Simulation summary

high-pressure delta-divanadium pentoxide, platinum replacing vanadium, sublattice concentration 1/8 | HSE06 | cell length a 12.08 Å | b-axis length 4.662 Å | cell parameter along the c axis 5.319 Å | average nearest-neighbor distance at the 3-coordinate dopant site 1.940 Å | atomic volume change ΔΩ/Ω_0 2.521 %
Ca6Sn2NS (Fm-3m), Na substituting for Ca, 1 in 18 | r2SCAN | cell length a 10.17 Å | average nearest-neighbor distance at the 2-coordinate dopant site 2.572 Å | atomic volume change ΔΩ/Ω_0 -0.137 %
In2SnTe (No. 122) | PBEsol | cell length a 6.648 Å | cell parameter along the c axis 13.06 Å
HfGeO4 (I41/a), Pd substituting for Hf, 1 in 8 | r2SCAN | cell length a 4.844 Å | cell parameter along the c axis 10.58 Å | average nearest-neighbor distance at the 8-coordinate dopant site 2.256 Å | atomic volume change ΔΩ/Ω_0 0.147 %